First-principles data

At the r2SCAN+rVV10, for the best-conducting or the mean polarisation level, Pb2Zr2C in P-3m1, no. 164 shows a first plasmon energy Ep (best-conducting or mean polarisation) of 15.16 eV.
According to r2SCAN+D4, NbOI2 in Pmn21, no. 31 has a density ρ of 5.44 g/cc and a ΔE vs. competing phases of -38 meV atom⁻¹.
According to r2SCAN, averaged at 300 K, PbNaAs in P63mc, no. 186 has a mean hole effective mass mh* of 0.44 m₀.
According to HSE06 with spin-orbit coupling, SnLa2S4 in Cc, no. 9 has a calculated energy gap of 2.1 eV.